MnGe2 (space group I4/mcm)
functional: DFT (r2SCAN)
states at the Fermi level: 0.46 per eV per atom

Ba₃SnBr₂ (space group Immm)
functional: r2SCAN+rVV10
states at the Fermi level: 0.14 per eV per atom